First-principles data

tantalum(V) nitride (Ta₃N₅) (space group #63), Cd on the Ta site (Cd_{Ta}), on the 8f site with 6 N neighbours at a mean 2.09 Å; HSE06 (remark: this charge state isn't settled); distance from the Cd atom to its nearest neighbour, N (charge +3) 2.10 Å; displacement of the Cd atom from the lattice site (charge +3) 0.17 Å; distance from the Cd atom to its nearest neighbour, N (charge +1) 2.07 Å; displacement of the Cd atom from the lattice site (charge +1) 0.07 Å; distance from the Cd atom to its nearest neighbour, N (charge 0) 2.07 Å; displacement of the Cd atom from the lattice site (charge 0) 0.05 Å
near-interface O vacancy in the Al-doped HfO₂/SiO₂/Si(001) gate stack, 0.8 Å into the amorphous SiO2 from interface 2, the first interface of SiO2 with HfO2, total charge 0, reaction: Si-Si + HF → Si-F + H-Si; HSE06 (remark: one path at one site in one model; may include a change elsewhere in the stack; not checked against measurements); energy of the initial state relative to the neutral site alone and HF in the gas 0.02 eV; energy of the transition state relative to the neutral site alone and HF in the gas 0.85 eV; energy of the final state relative to the neutral site alone and HF in the gas -1.40 eV
P diffusion along the coincidence interface of Ru(0001) with Ti-terminated TiN(111), matched at 16:13 surface cells, rotated by 13.9°, TiN strained by 0.3% and 0.3%; RPBE (remark: the same calculation in r2SCAN missed its lab check; an idealized interface); migration barrier of the pair of substitutional P and a vacancy on Ru sites (along [2-1-10]) 2.08 eV; migration barrier of the pair of substitutional P and a vacancy on Ru sites (along [01-10]) 2.08 eV; migration barrier of the P interstitial or interstitialcy (along [2-1-10]) 1.38 eV; migration barrier of the P interstitial or interstitialcy (along [01-10]) 1.38 eV
4H-silicon carbide (space group #186), O–S complex (Oᵢ–S_{C}), 4H polytype, charge +1, spin 1/2, on the quasi-cubic site of C, about C1 symmetry, nucleus: O with 3 Si at 1.67 to 1.78 Å, part of the defect, 2.1 Å from the atom with the most spin; r2SCAN on HSE06 geometries (remark: this charge is never the stable one); quadrupole coupling eQVzz/h of ¹⁷O 4.68 MHz; net spin on the atom (in its Voronoi cell) 0.118 electrons
acetylacetone (enol) adsorbed on fluorinated α-Al2O3(0001), with 5.1 terminal F and 5.1 bridging F per nm², coverage 0.73 per nm², intact; RPBE-D3//r2SCAN+rVV10 (remark: not checked against measurements; a bond of the surface opens); adsorption energy (negative if bound) -1.26 eV
interstitial H in amorphous In-Sn-O with an In/Sn atomic ratio of 5/1, mean over sites; r2SCAN (remark: a learned potential made the glass; not checked against measurements; leaves out levels buried in the valence band, so may be too shallow; some of its traps are shallow in r2SCAN, and may ionise in a larger cell); filled Kohn-Sham defect level relative to the conduction band minimum (charge -1, as a hydroxyl beside two trapped electrons) -0.19 eV
SiH4 adsorbed on Si-terminated NbSi2(10-12) precovered with 9.1 Cl per nm², 1.53 nm² cell; r2SCAN+rVV10//rev-vdW-DF2 (remark: the same calculation in rev-vdW-DF2 missed its lab check on clean surfaces; the surface itself rearranges; an adsorbed state may be short-lived; the layer has a lower arrangement that the search missed; the search may have missed a lower arrangement of the layer; may include a further rebuilding of the surface; it binds differently on the clean surface); change in adsorption energy from the clean surface (positive if weaker) 0.66 eV
hafnium silicate (HfSiO₄) (space group #141), vacancy–P complex (V_{O}–P_{Si}), charge 0, spin 1/2, about Cs symmetry, nucleus: O with 1 P at 1.61 Å and 2 Hf at 2.25 to 2.31 Å, 2.25 Å from the atom with the most spin; HSE06 (remark: this charge is never the stable one); net p spin on the atom (in its PAW sphere) -0.009 electrons
F-terminated Si(110) (one F per surface Si atom), etch step (*Si)(*SiF)SiF2 + HCl(g) → (*Si)SiClF2 + *SiHF (HCl breaking the Si-Si chain bond; once the site has reacted with 1 F2), 1.25 nm² cell; r2SCAN+rVV10 (remark: this method missed its lab check on barriers); activation barrier (from the adsorbed state) 1.62 eV; transition-state energy (relative to the separated reactants) 1.36 eV; reverse barrier 1.80 eV; overall barrier (largest rise from any state to a later one) 1.62 eV
reaction AlH₃* + CuCl* → AlH₃Cl* + Cu* on Al/Cu-terminated θ-CuAl₂(101); optB88-vdW//rev-vdW-DF2 (remark: the same calculation in rev-vdW-DF2 missed its lab check); activation barrier from the separately adsorbed reactants 0.21 eV
ZrO₂(-111) (monoclinic, clean surface), Cl atom (in Cl3Ge; bonded to Ge, and to Zr of the surface; one of 2 alike) of reacted GeCl4 (split into Cl3Ge (on O and Zr) and Cl (on Zr)), coverage 0.75 per nm²; r2SCAN+rVV10 (remark: other products may be lower); bond length Cl-Ge 2.18 Å; bond length Cl-Zr (to the surface) 3.00 Å; height above the adsorbate-free surface's top heavy atom 2.0 Å
elementary step SiFI₃* → SiI₃* + F* on Si-terminated MoSi₂(10-11) (hexagonal phase); harmonic transition-state theory on RPBE//rev-vdW-DF2 (remark: the reactant is unbound in this method, so this means little); log10 of the forward rate constant in s⁻¹ (200 °C) 1.1; log10 of the forward rate constant in s⁻¹ (300 °C) 3.1; log10 of the forward rate constant in s⁻¹ (400 °C) 4.5
β-Si3N4 (space group P63/m), P on Si's site; HSE06; distance from the P atom to its nearest neighbour, N (charge -5) 1.86 Å; displacement of the P atom from the lattice site (charge -5) 2.41 Å
amorphous indium gallium oxide with an atomic In:Ga ratio of 1:2, O atom (bonded to 1 In and 2 Ga; 3.64 Å from the defect) at an O vacancy (charge 0; the missing O was bonded to 2 In and 2 Ga; nearest metals In at 1.8 Å, Ga at 2.1 Å, Ga at 2.1 Å, In at 2.6 Å and Ga at 3.3 Å); LAK on r2SCAN geometries (remark: such values missed their lab check; a learned potential made the glass); quadrupole coupling C_Q of ¹⁷O 6.49 MHz
hydroxylated wurtzite ZnO(0001), with 5.6 bridging OH per nm², ordered monolayer of the aminosilane C22H49NSi (O-H* + R-SiMe2(NMe2) → O-SiMe2R* + HNMe2, R = octadecyl), 2.22 molecules per nm², 2 per cell; rev-vdW-DF2 (remark: not checked against measurements; the polar slab has an unscreened field); reaction energy per molecule (from the uncoated surface and the gas, negative if favourable) -2.09 eV; reaction energy per area (from the uncoated surface and the gas, negative if favourable) -4.6 eV/nm²
amorphous In-Ga oxide (In:Ga = 3:1), O atom (neighbours Ga at 1.85 Å (which has 4 O), In at 2.12 Å (5 O), In at 2.14 Å (7 O)), defect-free, quenched sample 5, 1 eV broadening, energy scale calibrated to ZnO's measured peak; r2SCAN with half a core hole (remark: not checked against measurements; a learned potential made the glass); peak cross-section of the O K-edge absorption (1st of 3 peaks) 1.04 Mb; peak cross-section of the O K-edge absorption (2nd of 3 peaks) 0.85 Mb; peak cross-section of the O K-edge absorption (3rd of 3 peaks) 0.80 Mb
otherwise clean Al0.5Ga0.5N(10-10), reaction CH3* + H* → CH4(g) (recombinative desorption) at two bonded surface atoms (Ga-CH3 and N-H), 1.27 nm² cell; transition-state theory on RPBE//r2SCAN+rVV10 (remark: r2SCAN+rVV10 missed its lab check on barriers; one random arrangement of the alloy); log10 of the rate constant of crossing the barrier in s⁻¹ (700 °C) 1.6; log10 of the rate constant of crossing the barrier in s⁻¹ (900 °C) 3.6; log10 of the rate constant of crossing the barrier in s⁻¹ (1100 °C) 5.0
adsorbed cyclo[C(CH₃)N(CH₃)SiH₂N(CH₃)] on Ni–Si-terminated NiSi(010) (lattice setting b < a < c); RPBE//rev-vdW-DF2 (remark: the same calculation in rev-vdW-DF2 missed its lab check); formation energy (against CH4(g), NH3(g), SiH4(g) and H2(g)) 4.64 eV
stibnite antimony trisulfide (space group #62), Pd on the Sb site (Pd_{Sb}), on the 4c site with 5 S neighbours at a mean 2.70 Å; r2SCAN+rVV10; distance from the Pd atom to its nearest neighbour, S (charge +1) 2.29 Å; displacement of the Pd atom from the lattice site (charge +1) 0.36 Å; distance from the Pd atom to its nearest neighbour, S (charge 0) 2.40 Å; displacement of the Pd atom from the lattice site (charge 0) 0.35 Å; distance from the Pd atom to its nearest neighbour, S (charge -1) 2.38 Å; displacement of the Pd atom from the lattice site (charge -1) 0.17 Å
Al(CH3)2F adsorbed on Pt(111); rev-vdW-DF2 (remark: this method missed its lab check; a bond is so stretched that an adsorbate may be little more than its pieces); adsorption energy (negative if bound) -2.37 eV; formation energy (against Al(s), CH4(g), HF(g) and H2(g)) -2.46 eV
baddeleyite-type hafnium oxide, interstitial Rh (Rhᵢ), in its lowest form at each charge; HSE06 (remark: the supercell may bias an open shell's anisotropy; not checked against measurements); transition level above the valence band top at a hydrostatic volume change of -1.5% (+2/+1) 2.214 eV; transition level above the valence band top at a hydrostatic volume change of +1.5% (+2/+1) 2.184 eV; transition level above the valence band top at -2% biaxial strain in the (001) plane (+2/+1) 2.409 eV; transition level above the valence band top at +2% biaxial strain in the (001) plane (+2/+1) 2.052 eV; transition level above the valence band top at -1% strain under uniaxial stress along [100] (+2/+1) 2.291 eV; transition level above the valence band top at +1% strain under uniaxial stress along [100] (+2/+1) 2.092 eV
reaction MoOF₄ + (CH₃)₃CNH₂ → MoO((CH₃)₃CNH)F₃ + HF in the gas phase; PW6B95-D3(BJ)//ωB97X-D3(BJ) (remark: the same calculation in ωB97M-V missed its lab check on activation energies); activation enthalpy at 298 K (from separated reactants, singlet path) 21.7 kJ/mol
COOH adsorbed on the (111) surface of Ir precovered with 2.5 Me-amd per nm², 1.61 nm² cell, Me-amd: N,N'-dimethylacetamidinate; RPBE//rev-vdW-DF2 (remark: the same calculation in rev-vdW-DF2 missed its lab check on clean surfaces; the clean surface's cell may differ in width); change in adsorption energy from the clean surface (positive if weaker) 0.31 eV
wurtzite AlN with In on 8.33% of the cation sites and Gd on 8.33% of the cation sites, stress-free, one quasi-random Al40In4Gd4N48 cell, uniform polarization reversal through the layered hexagonal structure; r2SCAN (remark: the same calculation in r2SCAN+rVV10 missed its lab check; real films switch at far lower fields); intrinsic coercive field from the path's steepest slope (forward) 33.2 MV/cm; intrinsic coercive field from the path's steepest slope (backward) 32.4 MV/cm